Simulation summary

bare anatase TiO₂(101), etch step *OH + *OH → *O + H2O(g) (H2O forming from OH and a neighbouring OH; once the site has reacted with 2 HCl), 1.16 nm² supercell / RPBE//r2SCAN+rVV10 (remark: not checked against measurements; the initial surface may have a lower form) / E_act: 0.81 eV
protolytic equilibrium [Zr(C₂O₄)(OH)₂(H₂O)₃] ⇌ H⁺ + [Zr(C₂O₄)(OH)₃(H₂O)]⁻ + H₂O in aqueous medium, ligand, in any protonation state: oxalate / r2SCAN-D4/SMD//B3LYP-D4 with no outer waters and a literature proton hydration energy (remark: the same calculation in ωB97M-V/SMD missed its lab check; the method's mean absolute error on like measurements is 4.0 log units) / ionisation constant pKa at 25 °C: 2.8
Si vacancy with added 4 H near the interface of nitrided SiO2 on 4H-SiC(11-20), Δz = 2.2 Å into 4H-SiC from interface 1 / HISS (remark: one site in one model; shallow levels aren't counted) / charge state stable throughout the bandgap of 4H-SiC: 0.00 e
gaseous In(SH)2, name: bis(sulfanyl)indium / binary-encounter-Bethe (BEB) theory on Hartree-Fock orbitals with an ωB97M-V threshold (remark: not checked against measurements) / σ_ion (total, electron impact, 70 eV): 12.1 Å² / σ_ion (total, electron impact, 100 eV): 11.4 Å² / σ_ion (total, electron impact, 200 eV): 8.78 Å² / σ_ion (total, electron impact, 500 eV): 5.12 Å² / σ_ion (total, electron impact, 1000 eV): 3.11 Å²
carbon (C) (space group Fd3̄m), 30° Shockley partial dislocation, Burgers vector 1/6⟨112⟩, line along ⟨110⟩, glide plane (111), core structure: glide set, with its core atoms paired along the line, dipole array with cores 11 Å apart / r²SCAN (remark: not checked against measurements) / minimum C-C bond length in the core: 1.47 Å / longest C–C bond length in the core: 1.71 Å
initially bare a-HfO₂ after replacement of 7.5 O/nm² with Cl (2 Cl per O replaced), 1.20 nm² supercell / RPBE//r2SCAN+rVV10 (remark: a rebuilt layer, which a real surface needn't reach; one patch of a glass that a learned potential made; the slab may be too thin) / vacuum potential energy step change from the unmodified surface, relative to the deep-slab potential: 2.08 eV
NHNH* → NHN* + H* on Hf/N-terminated HfN(100) / r2SCAN+rVV10//rev-vdW-DF2 (remark: the same calculation in rev-vdW-DF2 missed its lab check; the program warned about an electronic state) / forward barrier Ea,fwd, referenced to the adsorbed reactant: 1.33 eV / apparent activation energy relative to the gas-phase reactant: -2.16 eV
SiO₂ layer on the (111) surface of silicon, Si atom (bonded to 1 H at 1.50 Å, 1 O at 1.75 Å and 3 Si at 2.35 to 2.54 Å; bonded to the added H; 0.4 Å into the Si from the interface) at interstitial H (charge -1; 0.6 Å into the amorphous SiO2 from the interface) in a stack / r2SCAN ΔSCF on HSE06 geometries (remark: atoms' shifts narrowly missed their lab check; one small model of the interface; the frozen core made Si's shifts 12% too large in test molecules) / Si 2p core-level shift relative to the same atom in the defect-free structure: -0.88 eV
rhodium silicide (RhSi) (space group P2₁3), isolated [111] nanowire with a diameter of 0.75 nm, made, modeled as a periodic Rh₁₄Si₁₄ cell of 28 atoms / PBEsol on rescaled r2SCAN geometries (remark: not checked against measurements; partly reconstructed from the ideal cut) / energy ΔE above the bulk crystalline phase (T = 0 K): 0.987 eV per atom / excess energy normalized by the nominal surface area at 0 K: 2.32 J/m^2
OH-terminated amorphous SiO₂ (4.1 OH nm⁻²), band of the Si-O stretch of O bonded to Hf and Si (mixed with the antisymmetric Hf-O stretch of O bonded to Hf and Si; the 3rd highest in wavenumber of 3 such; one mode per cell) at the reacting site after the step O-H* + (O)2HfCl2* → (O)3HfCl* + HCl (earlier: HfCl4 binds at O-H and loses Cl as HCl, then the grafted group loses Cl as HCl to another O-H), 1.5 nm² surface cell / PBEsol (remark: such values missed their lab check in r2SCAN+rVV10; one small patch, and a learned potential made the glass; the product may have lower forms) / harmonic normal-mode frequency: 905 1/cm
molybdenum (Mo) (space group Im3̄m), 90° (edge) 1/2⟨111⟩ dislocation, dislocation with b = 1/2⟨111⟩ lying along ⟨112⟩ in the (110) slip plane, periodic dipole model, 24 Å between cores / r2SCAN on PBEsol geometries (remark: not checked against measurements) / total dislocation energy per unit length, core plus elastic: 1.681 eV/Å
β-Si3N4 (space group P63/m), Sb on Si's site, net spin 0 μB at charge +1 and 1 μB at charge 0 / HSE06 (remark: one charge is never the lowest (negative U)) / transition level ε(+/0) measured from the VBM: 3.41 eV / transition level ε(+/0) measured down from the CBM: 2.36 eV
gas-phase reaction Pb(NEtMe)4 → PbH(NEtMe)3 + MeN=CHMe / PBE0-D3(BJ) (remark: not checked against measurements) / ΔH_rxn at 298 K: 59.8 kJ/mol / ΔrS(298 K, 1 bar): 187 J/(mol K)
dissociation of adsorbed RuCl(CO) into Ru(CO)* and Cl* on Al-terminated RuAl(100) / optB88-vdW//rev-vdW-DF2 (remark: the same calculation in rev-vdW-DF2 missed its lab check) / forward barrier Ea,fwd, referenced to the adsorbed reactant: 0.32 eV
zinc-blende aluminum arsenide, C at the Al position (C_{Al}), defect charge +1, concentration 1e20 cm⁻³, carrier-phonon scattering not included / r2SCAN + T-matrix and Boltzmann transport (remark: this method missed its lab check on dopants that give free carriers; the defect's scattering is probably a little low) / average inverse relaxation time for phonon-defect scattering at 0.5 THz: 0.0050 ns⁻¹ / average inverse relaxation time for phonon-defect scattering at 1 THz: 0.12 ns⁻¹ / average inverse relaxation time for phonon-defect scattering at 1.5 THz: 1.0 ns⁻¹ / average inverse relaxation time for phonon-defect scattering at 2 THz: 6.9 ns⁻¹ / average inverse relaxation time for phonon-defect scattering at 3 THz: 64 ns⁻¹ / average inverse relaxation time for phonon-defect scattering at 4 THz: 89 ns⁻¹
a free-standing (001) film of 6 cation layers cut from polar orthorhombic (Pca21) ZrO2, polar axis c, with 1 × (O replaced by N on the positive face and H⁺ added on the negative face) per 27 Å² cell / one-shot HSE06 on r2SCAN+rVV10 orbitals and geometries (remark: not checked against measurements) / γ_surf (mean of both faces, relative to the crystal and free NH3 and H2O at 0 K): 2.15 J/m^2 / ΔE vs. bulk m-phase (P21/c) and free NH₃ and H₂O at 0 K: 660.3 meV per cation / bulk energy of the parent phase with respect to monoclinic P21/c bulk: 62.4 meV per cation